Simulation summary

[SevenNet-0 (machine-learned potential)] TaPtAl (F-43m), -3.6% uniaxial strain along [110]: strain energy = 5.267 meV/atom, uniaxial stress (+ tensile, − compressive) = -2.258 GPa
[PBEsol] Mg3BN3 (P4/mmm), -0.8% biaxial strain in the (001) plane: strain energy = 1.273 meV/atom, mean in-plane stress (negative in compression) = -2.331 GPa
[r²SCAN] full-Heusler AlFe2Nb, +1% biaxial strain in the (110) plane: strain energy = 3.429 meV/atom, mean in-plane stress (negative in compression) = 4.507 GPa
[PBEsol] L12-ordered CuAu3, +1.2% shear strain between [110] and [001]: strain energy = 0.029 meV/atom, shear stress = 0.284 GPa